Computed values

Ti4CdSnC2 (P-6m2), -1.2% biaxial strain in the (0001) plane
functional: LDA
cell parameter a: 3.041 Å
c lattice constant: 13.86 Å
volumetric mass density: 6.683 g cm⁻³
mean distance to the closest neighbouring atom: 2.292 Å
shortest center-to-vertex distance in the Sn coordination polyhedron: 2.897 Å
maximum distance from Sn to its first-shell neighbors: 3.041 Å

SiGe (#194)
functional: GGA-PBE
remark: doubtful: it includes the strain energy of another functional's geometry
total-energy difference E − E_Cc: 357.9 meV/atom

VTaO4 (#65), +1.6% (001) biaxial strain, out-of-plane dimension fixed
functional: GGA-PBE
total magnetic moment per atom: 0.33 μ_B/atom

NaCoMnO4 (Pmmn)
functional: PBE+U
total magnetic moment per atom: 0.43 μ_B/atom

V2Ti7Na2O19 (#12)
functional: PBE+U
cell parameter a: 12.22 Å
unit cell dimension b: 3.836 Å
c lattice constant: 15.71 Å
lattice parameter β (conventional cell): 103.8 deg

Ta2Nb2AsBi3 (C2), -1% biaxial strain in the (001) plane
functional: LDA
average DOS within approximately ±0.2 eV of the Fermi level: 0.269 states/eV per atom
half-trace of the in-plane stress tensor (compression negative): -3.436 GPa

RuTiCa2O6 (#225)
functional: GGA-PBE
total magnetic moment per atom: 0.20 μ_B/atom

SnGe (#51), -0.8% strain applied along the [100] axis
functional: LAK
volume: 30.7 Å³ per atom

ZrS2, sheet, on the lattice of TaS2
functional: GGA-PBE
average DOS within approximately ±0.2 eV of the Fermi level: 0.137 states/eV per atom

MgPbSSe (#123)
functional: r²SCAN
volumetric mass density: 5.886 g cm⁻³
mean distance to the closest neighbouring atom: 2.870 Å
cell parameter a: 4.059 Å
c lattice constant: 5.865 Å
⟨d⟩ from the Mg site to its 6 NNs: 2.891 Å

ReMoS2Te2 (#6), at 8 GPa
functional: LDA
remark: doubtful: the average over energy may be far from the value at the Fermi level itself, and can even change the other way
average DOS within approximately ±0.4 eV of the Fermi level: 0.244 states/eV per atom

Cu2Ag5In3 (Pm), -3% biaxial strain in the (001) plane
functional: GGA-PBE
volume: 18.7 Å³ per atom